At the HSE06 level, S incorporated on the P sublattice (S_P) (site 1 of 3) in W2P3 [C2/m] (1 of 18 replaced) shows a substitution energy of -0.24 eV.
At the HSE06 level, Sb incorporated on the Te sublattice (Sb_Te) (site 2 of 3) in ordered Cd0.25Hg0.75Te [Pmn21] (1 of 16 replaced) shows a substitution energy of 1.40 eV.
According to LDA, Se incorporated on the S sublattice (Se_S) (next to 1 Zn) in Zn2In2S5 [R3m] (1 of 20 replaced) (remark: doubtful: it includes the strain energy of another functional's geometry) has a substitution energy of 0.52 eV.
At the r2SCAN level, Rh incorporated on the Ti sublattice (Rh_Ti) in antiperovskite Ti3InN (1 of 24 replaced) shows a substitution energy of 0.84 eV.
At the GAM level, Sr substituting for In in chalcopyrite CuInS2 [I-42d] (1 in 8) (remark: doubtful: it includes the strain energy of another functional's geometry) shows a substitution energy of -1.18 eV.
According to r2SCAN, Hg incorporated on the Zn sublattice (Hg_Zn) in CrPd6Zn [Pmmm] (1 of 4 replaced) has a substitution energy of 0.77 eV.
At the mBEEF level, W incorporated on the Sc sublattice (W_Sc) in ScZrRuIr [F-43m] (1 of 8 replaced) (remark: doubtful: it includes the strain energy of another functional's geometry) shows a substitution energy of 3.39 eV.
According to HSE06, Ba incorporated on the Sr sublattice (Ba_Sr) in SrCa2ZnN [Pmmm] (1 of 6 replaced) has a substitution energy of 0.33 eV.